First-principles data

According to r2SCAN+rVV10, hexagonal Sn₃Th₃La₂B (P6₃/mcm) (remark: the magnetic order is undecided) has a maximum on-site magnetic moment of 0.17 μB, a μ_0M_s of 0.03 T, a Fermi-level spin polarization magnitude of 27 % and an energy gain of the FM state over the most stable alternative spin configuration of 1 meV per magnetic atom. At the r²SCAN level, YZrP (Pnma) shows a maximum on-site magnetic moment of 0.37 μB, a μ_0M_s of 0.00 T, a Fermi-level spin polarization magnitude of 0.0 % and an energy gain of the FM state over the most stable alternative spin configuration of -10.4 meV per magnetic atom. At the r²SCAN level, VFeSb (F-43m) shows a maximum on-site magnetic moment of 1.81 μB, a μ_0M_s of 0.00 T and a Fermi-level spin polarization magnitude of 97 %. According to r2SCAN+rVV10, hexagonal SnBa₃N (P6₃/mmc) has a maximum on-site magnetic moment of 0.38 μB, a μ_0M_s of 0.06 T, a Fermi-level spin polarization magnitude of 48 % and an energy gain of the FM state over the most stable alternative spin configuration of 7 meV per magnetic atom.